SnY (Cmcm) was studied in r²SCAN, where its magnetic moment per atom equals 0.0 μB per atom.

VMg4O5 (I4/m) (temperature: 300) was studied in r2SCAN+U, where its four-phonon scattering fraction for heat-carrying modes at 300 K from the Boltzmann transport equation with r2SCAN+U equals 6.0 % and its thermal-conductivity-weighted median phonon mean free path Λ50 at 300 K (Boltzmann transport, r2SCAN with Hubbard U) equals 71.3 nm.

TiGe2O6 (P42/mnm) (temperature: 300, grain: 20) was studied in GGA-PBEsol, where its lattice thermal conductivity along the most conductive direction at 300 K from the Boltzmann transport equation with PBEsol equals 17.98 W/m·K, its average lattice thermal conductivity of the isotopically pure crystal at 300 K (BTE, PBEsol) equals 15.49 W/m·K, its four-phonon scattering fraction for heat-carrying phonons at 300 K (BTE, PBEsol) equals 4.6 %, its thermal-conductivity-weighted median phonon mean free path Λ50 at 300 K (Boltzmann transport, PBEsol) equals 41.6 nm, its PBEsol lattice thermal conductivity κa at T = 300 K from the Peierls–Boltzmann equation equals 13.74 W/m·K and its PBEsol phonon thermal conductivity in the b direction at 300 K from Boltzmann transport theory equals 13.74 W/m·K.

Pb5Ca (Cmmm) was studied in r²SCAN, where its shear modulus G equals 15 GPa and its Young's modulus (Y) equals 40 GPa.

SnPtMg (F-43m) was studied in r²SCAN, where its K0 equals 103 GPa.

In4Se3S (P63mc) was studied in HSE, where its calculated band gap equals 1.3 eV.

Al4MgCaC4 (P-3m1) (wavelength: 405, thickness: 400, diameter: 20, bias: 0.8, gap: HSE06, bands: semilocal, shift: 0.2) was studied in HSE06, with a shift set by hand (remark: with an input set by hand), where its calculated absorber energy bandgap (Eg) in the photodiode equals 1.86 eV.

Within r²SCAN, LaBa2PN4 (P21/m) is found to have a volume per atom of 19 Å3/atom.

AlLaSr2Ge2O9 (C2/c) was studied in a photodiode's simulation (drift-diffusion, with HSE06's gap and AMSET on r2SCAN's bands), where its bandwidth-efficiency product equals 0.00 GHz and its quantum efficiency at a wavelength of 248 nm equals 0.00 %.

AlTaOs2 (Fm-3m) was studied in Meep, on r2SCAN+rVV10, where its dense L/S contrast of the mask equals 92.4 % and its mask ΔBF between two pitches equals 7.5 nm.

Within r2SCANh, NbBiOF6 (Aem2) is found to have a formation enthalpy of -2.9 eV/atom.

Experiment gives NaNO (phase not stated) a density of 2.466 g/cm³ (303 K). NaNO (P21/c) was studied in r2SCAN+rVV10, where its density equals 2.59 g cm⁻³, its energy relative to competing phases equals 61 meV atom⁻¹ and its cohesive energy (E_coh) equals 3.79 eV/atom.

YSiHBrF3 (Pm) was studied in r²SCAN, where its calculated EP at the smallest direct gap equals 4.82 eV.

Sc2PbTe3Se (Pnma) was studied in r²SCAN, where its formation enthalpy equals -1.2 eV/atom.

Within r²SCAN, Ca2Mg(CO3)3 (Pnma) is found to have a formation enthalpy of -2.3 eV/atom.

Within r²SCAN, Re2ThSiC (Cmcm) is found to have a formation enthalpy of -0.5 eV/atom.

HgZnAs4 (P41) was studied in HSE, where its calculated band gap equals 1.1 eV.

Within HSE, BaSi4O9 (P-6c2) is found to have a calculated direct gap Eg^dir of 6.40 eV, a density of 3.80 g cm⁻³ and an energy relative to competing phases of 25 meV atom⁻¹.

A (0001) slab of Sc2NbMo2C4H (R-3m) was studied in GGA-PBEsol, where its surface energy per unit area equals 0.8 J/m^2.

HfN (P63/mmc) was studied in phonons alone in PBEsol, at 300 K, where its electronic mean free path ℓ at T = 300 K equals 3.9 nm.

Within HSE, Lu2IBr5 (C2) is found to have a calculated direct gap Eg^dir of 4.53 eV.

Within HSE06, on the structure from r2SCAN+U, of the electrons alone, at long wavelengths, WVBa2O6 (Fm-3m) is found to have a birefringence of 0.000 and an index of refraction (n) of 2.552.

Within r2SCAN+rVV10, Ga4As4H4ICl3 (Pm) is found to have a density of 3.80 g cm⁻³, an energy relative to competing phases of 29 meV atom⁻¹ and a cohesive energy (E_coh) of 2.95 eV/atom.

Within rev-vdW-DF2, Sn4Sb3 (R-3m) is found to have a magnetic moment per atom of 0.0 μB per atom.

When WO3 (P21/c) is measured, the static permittivity is 300. WO3 (Cc) was studied in r2SCAN+U, where its total (electronic + ionic) dielectric constant equals 50.

Within r2SCAN+rVV10, Be5Te4S (C2) is found to have a K0 of 67 GPa.

A (100) slab of Y3CaO2N2 (I4/mmm) was studied in r²SCAN, where its E_vac − EF equals 2.1 eV.

Within vdW-DF-cx, 1T-HfSe2 (P-3m1) is found to have a volume per atom of 24 Å3/atom.

BeOsGe (P4/nmm) was studied in HSE, where its calculated band gap equals 0.4 eV.

Within Eliashberg theory (on r2SCAN's linear response, with PBEsol's spin-orbit correction), AuCaSi3 (I4mm) (spin-orbit: if heavy) is found to have a superconducting transition temperature from isotropic Eliashberg theory of 2.4 K, a superconducting transition temperature from anisotropic Eliashberg theory in r2SCAN, including any correction for spin-orbit coupling of 2.7 K, a λe-ph of 0.60, an ω_log (r2SCAN, with any SOC correction) of 16.2 meV, a r2SCAN electronic specific heat coefficient γ, including any spin-orbit correction of 4.54 mJ/(mol K²) and a clean-limit London penetration depth (r2SCAN, with any spin-orbit correction) of 47 nm.

Re2CrBa4LiO12 (R-3m) was studied in r2SCAN+U, where its density equals 7.47 g cm⁻³, its energy relative to competing phases equals 9 meV atom⁻¹ and its DOS(EF) equals 0.31 per eV per atom.

Ir2Ta (I41/amd) (spin-orbit: if heavy) was studied in the bands' velocities (r2SCAN, with PBEsol's spin-orbit correction), where its ħω_p (r²SCAN) equals 3.05 eV.